First-principles data

BaO<sub>6</sub>PbTi<sub>2</sub> (P4mm, no. 99), superlattice with a 2 + 2 repeat by r2SCAN → threshold energy for strong absorption (10 per micrometer) 3.370 eV, reflectance (589 nm) 20.81 %, n at 589 nm 2.678, optical extinction coefficient at a wavelength of 589 nm 0.000, n at 193 nm 2.233, optical extinction coefficient at a wavelength of 193 nm 1.360